First-principles data

cubic Mn15Ni16Pd (space group Fm-3m, #225) by DFT (r2SCAN) => E_form -0.28 eV/atom